Simulation summary

Ba2NF (R-3m), (10-10) surface, 10.2 Å film; r2SCAN; work function 1.80 eV
Zr6InC(11-20) surface (No. 148), t_film = 4.3 Å; r2SCAN+SOC; work function 3.41 eV
AuSn3Sb (P21/c), (001) surface, 12.0 Å film; PBEsol; work function 4.06 eV
La3In2Ga2(0 1 0) surface (No. 12), t_film = 4.1 Å; r2SCAN; work function 2.52 eV